compound; symmetry; method; remark; highest Γ-point phonon frequency [cm⁻¹]
Sr2Cu2CdGe3; Amm2; PET-OMAD-S (machine-learned potential); without LO-TO splitting; 203
Fe4Pd3Ni; I4/mmm; SevenNet-l3i5 (machine-learned potential); without LO-TO splitting; 317
Be4S2Se3Zn; I-4m2; SevenNet-l3i5 (machine-learned potential); without LO-TO splitting; 597
W2N3Cl3; Pm; rVV10; without LO-TO splitting; 810
Bi2Ca3MgN2Zn2; Pm; PET-OMat-S (machine-learned potential); "doubtful: it relaxed to a cell whose proportions differ from the given one's by over 8%; without LO-TO splitting"; 556
Al2CrFe5; I4/mmm; LDA; without LO-TO splitting; 414
BiIn6P3Sb2; P3m1; PET-MAD-S 1.6 (machine-learned potential); without LO-TO splitting; 312
Nb10PdPt; C2/m; PET-OMAD-S (machine-learned potential); without LO-TO splitting; 219